Calculated properties

We ran HSE on ordered Mg0.5Zn0.5Se [R3m] (ε_biax = +2.4% in the (10-10) plane, all other strains zero) and found that its CBM effective mass is 0.16 m₀.
We ran r2SCAN+SOC on BaSnS3 [Cmcm] and found that its CBM effective mass is 0.18 m₀.
When CdGeCl6 [R-3] is calculated with optB88-vdW, the CBM effective mass is 0.37 m₀.
When SiGe5N8 [Pm] (+3.6% shear strain between [001] and [010]) is calculated with DFT-LDA, the CBM effective mass is 0.31 m₀.